## the product complex of the gas-phase ligand exchange RuOF4 + Zn(C2H5)2 → RuO(C2H5)F3 + Zn(C2H5)F, singlet
PW6B95-D3(BJ)//ωB97X-D3(BJ) results
remark: not checked against measurements
enthalpy minus the summed enthalpies of the isolated reactants, all at 298 K: -278.3 kJ mol⁻¹

## adsorbate-free Co(0001), C atom (bonded to H, 2 C and Ru; one of 4 alike) of intact adsorbed tricarbonyl(1,3-cyclohexadiene)ruthenium, adsorbate coverage of 1.19 per nm²
RPBE ΔSCF on r2SCAN+rVV10 geometries results
remark: its lab check passed, but had no case like this
C 1s core-level binding energy relative to E$_{F}$ (calibrated against one experimental peak): 284.03 eV

## single chlorine atom on a pristine suspended single-layer 1H-MoS$_{2}$ membrane, at the saddle point for passage through the sheet
r2SCAN+rVV10 results
remark: bonds of the sheet break open; new bonds form within the sheet
guest–midplane distance: 0.76 Å
Cl Bader charge: -0.54 e
magnetic moment in the PAW sphere of Cl: 0.03 Bohr magnetons
minimum interatomic distance d$_{min}$ between guest chlorine and the sheet's molybdenum: 2.39 Å
largest sheet-atom displacement: 1.42 Å
substrate deformation energy: 9.25 eV

## p(2×2)-reconstructed Si(100) (initially bare, buckled dimers) after an uptake of 13.5 F atoms nm⁻², one impact of a neutral 5 eV Cl atom, along the normal, aimed 0.1 Å from the highest Si atom, closest distance of the line 1.30 Å to F 0.8 Å above the top and 1.50 Å to F 0.6 Å above the top, with the slab at 0 K, depths taken from the host's highest atom, positive beneath, negative above
r2SCAN molecular dynamics results
remark: one trajectory, not a mean
instantaneous penetration depth of the projectile at 116.3 fs: -1.91 Å
instantaneous penetration depth of the projectile at 158.7 fs: -1.42 Å
instantaneous penetration depth of the projectile at 201.5 fs: -1.43 Å
instantaneous penetration depth of the projectile at 242.1 fs: -1.51 Å